Q: What does r2SCAN meta-GGA give for the (21-30) surface of D019 Fe3Ga (P63/mmc)?
A: The workfunction is 4.32 eV.

Q: What does r2SCAN meta-GGA give for the (010) Sn3CoFe2 surface (Cmmm, No. 65)?
A: The workfunction is 4.33 eV.

Q: What does r2SCAN meta-GGA give for the (21-31) surface of AlB2-type YB2 (P6/mmm)?
A: The workfunction is 2.92 eV.

Q: What does r2SCAN meta-GGA give for the (103) HfSc2N3 surface (Immm, No. 71)?
A: The workfunction is 2.00 eV.

Q: What does r2SCAN meta-GGA give for the (111) surface of Pd5B2 (C2/c)?
A: The workfunction is 4.48 eV.

Task: estimate the r2SCAN meta-GGA result for the (110) NiLiN surface (P4/mmm, No. 123).
Answer: workfunction 4.38 eV

Task: estimate the r2SCAN meta-GGA result for the (10-10) surface of ScFeGe (P-62m).
Answer: workfunction 3.13 eV

Q: What does r2SCAN meta-GGA give for the (310) surface of Ni3Ge4 (C2/m) (no spin)?
A: The workfunction is 4.57 eV.

Task: estimate the r2SCAN meta-GGA result for the (010) PtCuAsS2 surface (Cmc2_1, No. 36).
Answer: workfunction 4.68 eV

Task: estimate the DFT (PBEsol) result for the (321) AlHf2 surface (I4/mcm, No. 140).
Answer: workfunction 3.96 eV

Task: estimate the r2SCAN meta-GGA result for the (31-2) In5Mg2 surface (C2/c, No. 15).
Answer: workfunction 3.81 eV

Task: estimate the r2SCAN meta-GGA result for the (105) surface of ThCo2Ge2 (I4/mmm).
Answer: workfunction 3.78 eV

Q: What does r2SCAN+rVV10 give for the (221) PdLi2Sb surface (Fm-3m, No. 225)?
A: The workfunction is 3.62 eV.

Q: What does r2SCAN meta-GGA give for the (210) Ni2MgLa2 surface (P4/mbm, No. 127) (no spin)?
A: The workfunction is 3.28 eV.

Q: What does DFT (PBEsol) give for the (101) ordered Hf0.5Ti2.5C2 surface (C2/m, No. 12)?
A: The workfunction is 4.44 eV.

Task: estimate the r2SCAN meta-GGA result for the (001) surface of Nb5GaSb2 (I4/mcm).
Answer: workfunction 3.84 eV

Q: What does r2SCAN+rVV10 give for the (041) LaGe surface (Cmcm, No. 63)?
A: The workfunction is 2.21 eV.

Task: estimate the r2SCAN meta-GGA result for the (001) Co5Sc6 surface (Immm, No. 71).
Answer: workfunction 3.33 eV

Task: estimate the r2SCAN meta-GGA result for the (100) AlGaFe surface (Pmmm, No. 47).
Answer: workfunction 3.96 eV

Q: What does r2SCAN meta-GGA give for the (20-1) surface of La2IrGa (P21/m)?
A: The workfunction is 2.64 eV.

Q: What does DFT (PBEsol) give for the (10-10) TlTi2C MAX phase surface?
A: The workfunction is 4.04 eV.

Q: What does r2SCAN meta-GGA give for the (21-32) surface of Nb5Si3N (P63/mcm)?
A: The workfunction is 4.08 eV.

Q: What does r2SCAN meta-GGA give for the (10-11) surface of Ba3Mn2IrO9 (R-3m)?
A: The workfunction is 3.08 eV.

Q: What does r2SCAN meta-GGA give for the (110) RhPrSi2 surface (Cmcm, No. 63)?
A: The workfunction is 3.04 eV.

Task: estimate the r2SCAN+rVV10 result for the (110) surface of BaSrZrNbO6 (F-43m).
Answer: workfunction 2.75 eV

Task: estimate the r2SCAN meta-GGA result for the (10-11) surface of Pd7Ag6 (R-3m).
Answer: workfunction 4.49 eV

Q: What does DFT (PBEsol) give for the (001) Hf3ScS6 surface (C2/m, No. 12)?
A: The workfunction is 2.86 eV.

Task: estimate the DFT (PBEsol) result for the (21-30) Tl4Ho5 surface (P6_3/mcm, No. 193).
Answer: workfunction 3.60 eV

Q: What does r2SCAN meta-GGA give for the (110) surface of NbIrZn (F-43m)?
A: The workfunction is 4.25 eV.

Task: estimate the r2SCAN meta-GGA result for the (211) CoFeZr surface (Imma, No. 74).
Answer: workfunction 3.97 eV

Task: estimate the r2SCAN meta-GGA result for the (110) Ir2Zr2Ca surface (I4/mmm, No. 139).
Answer: workfunction 3.61 eV

Task: estimate the RPBE result for the (013) Co2Ge surface (Pnma, No. 62).
Answer: workfunction 4.58 eV